When BiSbTe3 (P3m1) is calculated with HSE06@PBE, the calculated lowest direct band-gap energy E_dir is 0.523 eV. When ordered Ga0.5In1.5O3 (R3) is calculated with SCAN, the calculated lowest direct band-gap energy E_dir is 2.208 eV. When Cd4SbB3O10 (Cm) (-2% biaxial strain in the (010) plane) is calculated with HSE06@PBE, the calculated lowest direct band-gap energy E_dir is 4.065 eV. We ran PBE0 on ZrSnSe4 (P-3m1) (-1% biaxial strain in the (0001) plane) and found that its calculated lowest direct band-gap energy E_dir is 2.331 eV.